Simulation summary

Compound; Case; Theory; Remark; Initial-state O 1s binding-energy shift (relative to its element's mean in the defect-free film) [eV]; Initial-state O 1s binding-energy shift (relative to the same atom without the defect) [eV]
low-density a-InGaZnO4 (ρ = 4.75 g/cm³); "O atom (bonded to 2 In and 1 Zn; 3.93 Å from the defect) at an O vacancy holding one H (charge -1; as H on metal; the missing O was bonded to 2 In, 1 Ga and 1 Zn; nearest metals Ga at 1.7 Å, Zn at 2.6 Å, In at 2.6 Å, In at 3.0 Å and Zn at 3.4 Å)"; r²SCAN; "not checked against measurements; a learned potential made the glass; it may ionize in a larger cell; metals trap two of the electrons, and in HSE06 such forms are almost never as stable as charge +1; includes a lasting rearrangement of the glass; without the cell's charged background, about 0.2 eV higher per unit of positive charge; with the core hole its sign may differ"; -0.05; -0.01